Calculated properties

- amorphous 1:1:4 indium-gallium-zinc oxide, In atom (bonded to 6 O at 2.11 to 2.40 Å), defect-free, quenched sample 3: DFT-r2SCAN (remark: such values missed their lab check, which had only other elements; a learned potential made the glass) ¹¹⁵In NMR quadrupolar coupling parameter C_Q 238 MHz, η (EFG) 0.44
- a-InGaZnO4 (cooling rate 270 K/ps), In atom (bonded to 5 O at 2.07 to 2.38 Å), defect-free, quenched sample 1: LAK on r2SCAN geometries (remark: such values missed their lab check, which had only other elements; a learned potential made the glass) ¹¹⁵In NMR quadrupolar coupling parameter C_Q 203 MHz
- amorphous In-Zn oxide (In:Zn = 2:1), In atom (bonded to 5 O; 3.99 Å from the defect) at interstitial H (charge -1; as a hydroxyl; nearest metals Zn at 2.2 Å, In at 2.6 Å, Zn at 2.9 Å, In at 3.1 Å and In at 3.1 Å): DFT-r2SCAN (remark: such values missed their lab check, which had only other elements; a learned potential made the glass; the structure isn't a minimum in HSE06; it may ionize in a larger cell; metals trap two of the electrons, and in HSE06 such forms are almost never as stable as charge +1; includes a lasting rearrangement of the glass) ¹¹⁵In NMR quadrupolar coupling parameter C_Q 186 MHz, η (EFG) 0.48
- amorphous In-Zn oxide (In:Zn = 1:1), In atom (bonded to 5 O and 1 H; to 5 O without the defect; 2.36 Å from the defect) at an O vacancy holding one H (charge +1; as H on metal; the missing O was bonded to 4 In; nearest metals In at 2.1 Å, In at 2.2 Å, In at 2.2 Å, In at 2.4 Å and Zn at 3.5 Å): HSE06 on r2SCAN geometries (remark: such values missed their lab check, which had only other elements; a learned potential made the glass) ¹¹⁵In NMR quadrupolar coupling parameter C_Q 167 MHz
- amorphous 5:1:6 indium-gallium-zinc oxide, In atom (bonded to 5 O; 3.10 Å from the defect) at interstitial H (charge -1; as a hydroxyl; nearest metals In at 2.6 Å, Zn at 2.6 Å, In at 2.7 Å, Zn at 2.7 Å and In at 2.8 Å): DFT-r2SCAN (remark: such values missed their lab check, which had only other elements; a learned potential made the glass; the structure isn't a minimum in HSE06; it may ionize in a larger cell; metals trap two of the electrons, and in HSE06 such forms are almost never as stable as charge +1) ¹¹⁵In NMR quadrupolar coupling parameter C_Q 175 MHz, η (EFG) 0.14
- amorphous In-Ga-Zn oxide (In:Ga:Zn = 5:1:3), In atom (bonded to 6 O at 2.12 to 2.48 Å), defect-free, quenched sample 2: HSE06 on r2SCAN geometries (remark: such values missed their lab check, which had only other elements; a learned potential made the glass) ¹¹⁵In NMR quadrupolar coupling parameter C_Q -168 MHz
- amorphous 4:1:1 indium-gallium-zinc oxide, In atom (neighbours O at 2.07, 2.09, 2.18 and 2.31 Å; H at 1.91 Å; nearest metal In at 3.33 Å; 1.91 Å from the defect) at interstitial H (charge -1; as H on metal; nearest metals In at 1.9 Å, In at 2.0 Å, Ga at 2.8 Å, In at 3.0 Å and In at 3.1 Å): HSE06 on r2SCAN geometries (remark: such values missed their lab check, which had only other elements; a learned potential made the glass; usually not the lowest form at this charge) ¹¹⁵In NMR quadrupolar coupling parameter C_Q 176 MHz, η (EFG) 0.87
- amorphous 3:1:2 indium-gallium-zinc oxide, In atom (bonded to 5 O; 2.90 Å from the defect) at interstitial H (charge +1; as a hydroxyl; nearest metals Zn at 2.5 Å, Ga at 2.5 Å, In at 2.6 Å, In at 2.8 Å and In at 2.9 Å): HSE06 on r2SCAN geometries (remark: such values missed their lab check, which had only other elements; a learned potential made the glass) ¹¹⁵In NMR quadrupolar coupling parameter C_Q -335 MHz
- amorphous In2O3, In atom (bonded to 6 O at 2.10 to 2.34 Å), defect-free, quenched sample 3: r2SCAN with semicore states (remark: such values missed their lab check, which had only other elements; a learned potential made the glass) ¹¹⁵In NMR quadrupolar coupling parameter C_Q 161 MHz
- a-InZnO (In:Zn = 1:5), In atom (bonded to 4 O and 1 H; to 5 O without the defect; 1.94 Å from the defect) at an O vacancy holding two H (charge 0; as two H on metals; the missing O was bonded to 1 In and 3 Zn; nearest metals Zn at 2.0 Å, Zn at 2.1 Å, In at 2.4 Å, Zn at 2.6 Å and Zn at 2.6 Å): HSE06 on r2SCAN geometries (remark: such values missed their lab check, which had only other elements; a learned potential made the glass) ¹¹⁵In NMR quadrupolar coupling parameter C_Q 182 MHz
- amorphous In-Ga oxide (In:Ga = 3:1), In atom (bonded to 6 O; 3.59 Å from the defect) at an O vacancy holding one H (charge -1; as H on metal; the missing O was bonded to 4 In; nearest metals Ga at 1.6 Å, In at 2.2 Å, In at 2.3 Å, In at 2.6 Å and In at 3.7 Å): HSE06 on r2SCAN geometries (remark: such values missed their lab check, which had only other elements; a learned potential made the glass; it may ionize in a larger cell; metals trap two of the electrons, and in HSE06 such forms are almost never as stable as charge +1) ¹¹⁵In NMR quadrupolar coupling parameter C_Q 284 MHz
- amorphous In-Zn oxide (In:Zn = 1:2), In atom (bonded to 6 O at 2.12 to 2.23 Å), defect-free, quenched sample 2: DFT-r2SCAN (remark: such values missed their lab check, which had only other elements; a learned potential made the glass; the sign means little, as η is near 1) ¹¹⁵In NMR quadrupolar coupling parameter C_Q 120 MHz, η (EFG) 0.96
- amorphous 2:2:1 indium-gallium-zinc oxide, In atom (neighbours O at 2.10, 2.12, 2.13 and 2.19 Å; H at 1.81 Å; nearest metal Zn at 3.11 Å; 1.81 Å from the defect) at interstitial H (charge -1; as H on metal; nearest metals In at 1.8 Å, Ga at 1.9 Å, Zn at 3.3 Å, In at 3.4 Å and In at 3.4 Å): DFT-r2SCAN (remark: such values missed their lab check, which had only other elements; a learned potential made the glass; usually not the lowest form at this charge; includes a lasting rearrangement of the glass; the sign means little, as η is near 1) ¹¹⁵In NMR quadrupolar coupling parameter C_Q -68 MHz, η (EFG) 0.93
- amorphous In-Ga-Zn oxide (In:Ga:Zn = 2:1:3), In atom (bonded to 5 O at 2.03 to 2.36 Å), defect-free, quenched sample 2: LAK on r2SCAN geometries (remark: such values missed their lab check, which had only other elements; a learned potential made the glass) ¹¹⁵In NMR quadrupolar coupling parameter C_Q -201 MHz
- amorphous 3:2:1 indium-gallium-zinc oxide, In atom (bonded to 5 O and 1 H; to 5 O without the defect; 1.97 Å from the defect) at an O vacancy holding one H (charge +1; as H on metal; the missing O was bonded to 2 In and 2 Ga; nearest metals Ga at 2.1 Å, In at 2.2 Å, In at 2.2 Å, Ga at 2.4 Å and In at 3.5 Å): LAK on r2SCAN geometries (remark: such values missed their lab check, which had only other elements; a learned potential made the glass) ¹¹⁵In NMR quadrupolar coupling parameter C_Q -209 MHz
- a-InZnO (In:Zn = 1:3), In atom (bonded to 6 O at 2.16 to 2.34 Å), defect-free, quenched sample 4: r2SCAN with semicore states (remark: such values missed their lab check, which had only other elements; a learned potential made the glass) ¹¹⁵In NMR quadrupolar coupling parameter C_Q 131 MHz
- amorphous 10:1:1 indium-gallium-zinc oxide, In atom (bonded to 5 O at 2.01 to 2.23 Å), defect-free, quenched sample 3: r2SCAN with semicore states (remark: such values missed their lab check, which had only other elements; a learned potential made the glass; the sign means little, as η is near 1) ¹¹⁵In NMR quadrupolar coupling parameter C_Q -168 MHz
- a-InGaO (In:Ga = 1:1), In atom (bonded to 6 O; 3.64 Å from the defect) at interstitial H (charge -1; as H on metal; nearest metals In at 1.9 Å, In at 2.3 Å, In at 2.7 Å, In at 3.2 Å and Ga at 3.4 Å): HSE06 on r2SCAN geometries (remark: such values missed their lab check, which had only other elements; a learned potential made the glass; usually not the lowest form at this charge) ¹¹⁵In NMR quadrupolar coupling parameter C_Q -375 MHz
- amorphous 3:1:1 indium-gallium-zinc oxide, In atom (bonded to 6 O; to 5 O without the defect; 3.85 Å from the defect) at interstitial H (charge -1; as H on metal; nearest metals Zn at 1.7 Å, In at 1.9 Å, In at 3.0 Å, In at 3.3 Å and Ga at 3.4 Å): LAK on r2SCAN geometries (remark: such values missed their lab check, which had only other elements; a learned potential made the glass; usually not the lowest form at this charge) ¹¹⁵In NMR quadrupolar coupling parameter C_Q 228 MHz
- a-InGaO (In:Ga = 2:1), In atom (bonded to 4 O; to 5 O without the defect; 3.05 Å from the defect) at interstitial H (charge -1; as a hydroxyl; nearest metals Ga at 2.4 Å, In at 2.5 Å, Ga at 2.6 Å, In at 2.6 Å and In at 2.7 Å): LAK on r2SCAN geometries (remark: such values missed their lab check, which had only other elements; a learned potential made the glass; metals trap two of the electrons, and in HSE06 such forms are almost never as stable as charge +1) ¹¹⁵In NMR quadrupolar coupling parameter C_Q -180 MHz
- amorphous 4:2:3 indium-gallium-zinc oxide, In atom (bonded to 5 O; 3.51 Å from the defect) at an O vacancy holding one H (charge +1; as H on metal; the missing O was bonded to 2 In and 1 Zn; nearest metals In at 2.0 Å, Zn at 2.1 Å, In at 2.1 Å, Ga at 3.5 Å and In at 3.5 Å): HSE06 on r2SCAN geometries (remark: such values missed their lab check, which had only other elements; a learned potential made the glass) ¹¹⁵In NMR quadrupolar coupling parameter C_Q 296 MHz